Simulation summary

Within r²SCAN+rVV10, a free-standing (110) slab of tetragonal (P42/nmc) ZrO2 with 6 cation layers (hkl in the 3.6 × 3.6 × 5.2 Å cell setting, 1 NH3/26 Å² adsorbed on each face) (remark: not checked against measurements; it may have no barrier to the lower form; sensitive to the arrangement of H; only metastable; the k-mesh can miss a band edge) is found to have an ionisation energy I measured to the upper of the slab's two vacuum levels of 6.23 eV, an ionization energy (IE) on the side with the lower vacuum energy of 6.18 eV, an electron affinity of the surface with the higher vacuum level of 2.09 eV, an electron affinity of the surface with the lower vacuum level of 2.04 eV and a theoretical E_gap (counting any surface states) of 4.1 eV.

a free-standing (111) slab of polar orthorhombic (Pca21) HfO2 with 3 cation layers (c-axis polarization, 45 Å² cell, 4 H2O added to each surface, 1 H⁺ relocated from the positively poled to the negatively poled surface) was studied in one-shot HSE06 on r²SCAN+rVV10 orbitals and geometries (remark: not checked against measurements; some molecules are loosely bound and turn easily; sensitive to the arrangement of H; the k-mesh can miss a band edge), where its ionization energy at the positive polar face equals 6.95 eV and its IP (P⁻ surface) equals 6.08 eV.

a free-standing (001) film of 6 cation layers cut from θ (C2/m) Al2O3 (indexed on a 11.8 × 2.9 × 5.6 Å cell, bare) was studied in one-shot HSE06 on r²SCAN+rVV10 orbitals and geometries (remark: this method missed its lab check; it may have no barrier to the lower form; only metastable; the k-mesh can miss a band edge), where its E_vac − E_VBM(bulk) averaged over both surfaces equals 9.00 eV.

Within one-shot HSE06 on r²SCAN+rVV10 orbitals and geometries, a freestanding HfO2 membrane with (-111) faces and 6 cation layers, derived from the monoclinic P21/c polymorph (bare, doped with 1 Nb for Hf and 1 N for O per 44 Å² cell, dopants in the outermost cation layer) (remark: not checked against measurements; the k-mesh can miss a band edge) is found to have an ionization potential (IP) at the face nearest the dopants of 7.38 eV, an ionisation energy of the far face of 7.60 eV, an electron affinity Eea of the film face nearer the dopant atoms of 2.69 eV, a surface electron affinity on the side of the slab furthest from the dopant atoms of 2.91 eV and a theoretical E_gap (counting any surface states) of 4.7 eV.